{"formula": "(0001) surface of AlN with three fluorine atoms for every four outermost aluminum atoms", "case": "surface F atom (bonded to Al, and to Zn of the adsorbate; 0.1 Å below the adsorbate-free surface's top heavy atom; one of 3 alike) beside reacted ZnEt2 (split into C2H5Zn (on F) and C2H5 (on Al)), coverage 1.00 per nm²", "xc": "HSE06 ΔSCF on r²SCAN+rVV10 geometries", "remark": "its lab check passed, but had no case like this; the slab has an unscreened polarization field; the slab's own field lowers the top's lines by roughly 0.55 eV against the substrate's; other products may be lower", "EB(F 1s) (adsorbate-free surface E_vac = 0, calibrated to one experimental line) [eV]": 691.37}
{"formula": "titanium trialuminide (Al₃Ti)", "sg": "I4/mmm", "case": "self-supporting film (orientation (112), thickness 1.37 nm), D022 structure, 6 atomic layers, 300 K, current along [11-1]", "xc": "PBEsol on rescaled r²SCAN geometries", "remark": "not checked against measurements; functionals differ widely on its moments", "ballistic conductance per unit width at E − EF = -0.2 eV [G₀/nm]": 8.33, "ballistic conductance per unit width at E − EF = -0.1 eV [G₀/nm]": 7.22, "ballistic conductance per unit width at E − EF = +0.1 eV [G₀/nm]": 7.24, "ballistic conductance per unit width at E − EF = +0.2 eV [G₀/nm]": 5.87}
{"formula": "a-In-Zn-O (cation ratio In:Zn = 1:5)", "case": "O atom (bonded to 1 In and 3 Zn; 3.89 Å from the defect) at an O vacancy (charge +2; the missing O was bonded to 2 In and 2 Zn; nearest metals Zn at 2.0 Å, In at 2.4 Å, Zn at 2.6 Å, In at 2.9 Å and Zn at 3.3 Å)", "xc": "HSE06 on r²SCAN geometries", "remark": "such values missed their lab check; a learned potential made the glass", "¹⁷O NMR quadrupolar coupling parameter C_Q [MHz]": 1.52}
{"formula": "single copper adatom at an A-type step, with its square microfacet, on Au(111)", "xc": "transition-state theory on r²SCAN+rVV10", "remark": "this method missed its lab check on barriers", "rate constant k(25 °C) per path for descent of the step by hopping [s⁻¹]": 320000, "rate constant k(100 °C) per path for descent of the step by hopping [s⁻¹]": 7.8e+06, "rate constant k(250 °C) per path for descent of the step by hopping [s⁻¹]": 3e+08, "rate constant k(400 °C) per path for descent of the step by hopping [s⁻¹]": 2.3e+09}
{"formula": "alpha-Al2O3", "sg": "R-3c", "case": "Ga on Al's site next to interstitial H, charge 0, spin 1/2, about C3 symmetry, nucleus: O with 3 Al at 1.85 to 1.95 Å, 1 Ga at 1.93 Å and 1 H at 2.07 Å, 2.07 Å from the atom with the most spin, mean of 3 alike", "xc": "HSE", "remark": "this charge is never the stable one", "isotropic hyperfine parameter a for ¹⁷O [MHz]": -41.7, "¹⁷O dipolar hyperfine coupling T (A∥ = a_iso + 2T) [MHz]": -11.4, "¹⁷O quadrupolar coupling constant CQ [MHz]": 2.61, "EFG asymmetry parameter η": 0.70, "N↑ − N↓ in the atom's Voronoi cell [electrons]": 0.061, "PAW-sphere s spin population of the atom [electrons]": 0.005}
{"formula": "cleavage of the gallium-nitrogen (Ga-N) bond of the GaN model cluster Ga(NH₂)₂(NH₃)-NHGa(NH₂)₂(NH₃) by H₂O₂ in water, the O-O bond of H₂O₂ remaining whole", "case": "3 further explicit waters, etchant at 1 mol/L, a path on which the metal first binds the new group", "xc": "PBE0-D3(BJ)/SMD//B3LYP-D4", "remark": "this method missed its lab check; includes the metal's uptake of water; the metal may hold too few waters; forms with a further bridge, which can be much lower, were left out", "G_rel of the reactant complex (RC) at 25 °C, with the infinitely separated reactants set to zero [kJ/mol]": -119.5, "relative Gibbs energy of TS1 (Ga-O formation, 25 °C, separated reactants taken as zero) [kJ/mol]": -84.8, "G_rel of the intermediate after coordination of a new non-water ligand to the metal and before bond cleavage (25 °C, reference: separated reactants) [kJ/mol]": -114.6, "Gibbs energy at 25 °C of the second transition state, where the gallium–nitrogen bond breaks, referenced to infinitely separated reactants [kJ/mol]": -79.7, "Gibbs energy ΔG of the post-reactive complex relative to the reactants at infinite separation (25 °C) [kJ/mol]": -119.2}
{"formula": "bare Mo(110)", "case": "one impact of a neutral 50 eV Ar atom, incident at 55° from the normal, on a line that passes 1.28 Å from Mo at the top and 1.59 Å from Mo at the top, slab at 0 K, depths below the host's highest atom, negative above it", "xc": "r²SCAN molecular dynamics", "remark": "one trajectory, not a mean", "instantaneous depth of the bombarding particle 104.7 fs into the trajectory [angstrom]": -4.26}
{"formula": "CF2 adsorbed on amorphous Ta2O5 with 4.7 OH per nm²", "case": "coverage 0.79 per nm², intact", "xc": "r²SCAN+rVV10", "remark": "one small patch, and a learned potential made the glass; the surface is metastable, as it has a lower form; at best metastable, as a reacted form is lower in r2SCAN+rVV10; a bond of the surface opens", "net Bader charge of the adsorbate [e]": 0.09, "adsorption-induced change in vacuum level, ΔE_vac [eV]": 0.07}
{"formula": "substitutional Co on the W site with an adjacent H adatom in freestanding single-layer 2H-WSe₂", "xc": "HSE", "remark": "a hybrid suits the metal reservoir poorly; a lower bound, as the guest's own compounds aren't counted; not checked against measurements", "E^f[X⁰] in the W-rich limit, with μ(Co) from hcp Co and μ(H) from H₂(g) [eV]": 3.38, "E^f[X⁰] in the Se-rich limit, with μ(Co) from hcp Co and μ(H) from H₂(g) [eV]": 1.44}
{"formula": "antipolar o-Hf₀.₅Zr₀.₅O₂ (100) film (Pbca, freestanding, 6 cation layers thick)", "case": "indexed on a 10.0 × 5.2 × 5.1 Å cell, Hf and Zr in alternate planes, with 1 HF taken up on each face per 27 Å² cell", "xc": "LDA on r²SCAN+rVV10 geometries", "remark": "not checked against measurements; sensitive to the arrangement of H", "abs(E_vac(top face) − E_vac(bottom face)) [eV]": 0.02}
{"formula": "the aqueous cleavage of the Si-O bond of Si(CH3)(OH)2-OSi(OH)3 (a cluster model of a low-k organosilicate) by H2PO4⁻", "case": "3 further explicit waters, etchant at 1 mol/L, associative path", "xc": "ωB97M-V/SMD//B3LYP-D4", "remark": "this method missed its lab check", "G_rel of the reactant complex (RC) at 25 °C, with the infinitely separated reactants set to zero [kJ/mol]": -11.8, "relative Gibbs energy of TS1 (Si-O formation, 25 °C, separated reactants taken as zero) [kJ/mol]": 49.7, "free energy of the adduct intermediate relative to the isolated reactants at 25 °C [kJ/mol]": 49.2, "ΔG(separated reactants → TS2) for Si–O bond cleavage with transfer of hydrogen at 25 °C [kJ/mol]": 70.1, "Gibbs energy ΔG of the post-reactive complex relative to the reactants at infinite separation (25 °C) [kJ/mol]": -0.9}
{"formula": "reactant complex of the gas-phase protolysis Rh(acac)(cod) + CH3CH(CH3)OH → Rh(CH3CH(CH3)O)(cod) + Hacac", "case": "singlet; Hacac: acetylacetone (enol), acac: acetylacetonate, cod: 1,5-cyclooctadiene", "xc": "ωB97X-D3(BJ)", "separation of the hydrogen and oxygen atoms between which the reaction forms a bond [angstrom]": 1.96, "H–O Mayer BO (bond made in the reaction)": 0.04}